DFT results

Compound, Symmetry, Method, Calculated VBM–CBM gap [eV]
Be2Hg3S4Se, Imm2, HSE, 1.41